unsupported AlN(110) film (NaCl structure, Fm-3m, 10 cation layers), 2×2 cell, with 2 HF taken up on each face per 46 Å² cell | r2SCAN+rVV10 (remark: not checked against measurements; sensitive to the arrangement of H) | abs(E_vac(top face) − E_vac(bottom face)) 0.00 eV | ionization potential change ΔI compared with the bare slab (bulk valence band top to vacuum level, both faces averaged) -0.25 eV
substrate-free Hf0.5Zr0.5O2 film 6 cation layers thick, cut parallel to the (001) plane of the tetragonal P42/nmc crystal, indexed on a 3.6 × 3.6 × 5.2 Å cell, Hf and Zr in alternate planes, with 4 H2O taken up on each face per 26 Å² cell | LDA on r2SCAN+rVV10 geometries (remark: not checked against measurements; it may have no barrier to the lower form; some molecules are loosely bound and turn easily; sensitive to the arrangement of H; only metastable) | abs(E_vac(top face) − E_vac(bottom face)) 0.08 eV
freestanding (010)-oriented ZrO2 thin film 6 cation layers thick, cut from the ferroelectric orthorhombic Pca2_1 phase, polar axis c, with 2 HF taken up on each face per 27 Å² cell | r2SCAN+rVV10 (remark: not checked against measurements; sensitive to the arrangement of H) | abs(E_vac(top face) − E_vac(bottom face)) 0.00 eV
unsupported (001) slab of rutile GeO2 (space group P42/mnm) containing 10 cation layers, 2×2 cell, with 4 HF taken up on each face per 78 Å² cell | LDA on r2SCAN+rVV10 geometries (remark: not checked against measurements; sensitive to the arrangement of H) | abs(E_vac(top face) − E_vac(bottom face)) 0.00 eV